Ti2ZrS6 in P-3m1, neutral zirconium on the titanium site (Zr_Ti), 36-atom supercell, referenced to the pure elements; DFT (LDA) (remark: doubtful: it includes the strain energy of another functional's geometry); defect formation energy -0.87 eV
InGaS2 in R3m, neutral indium vacancy (V_In), 28-atom supercell, referenced to the pure elements; PBE+D3(BJ); defect formation energy 2.63 eV
AlB2-type MnB2 in P6/mmm, neutral H interstitial, 24-atom cell, Mn-rich; DFT-r2SCAN; defect formation energy 2.33 eV
WTaTe4 in P-6m2, neutral O interstitial, 24-atom cell, from the pure elements; r²SCAN+rVV10 (remark: doubtful: it includes the strain energy of another functional's geometry); defect formation energy -2.31 eV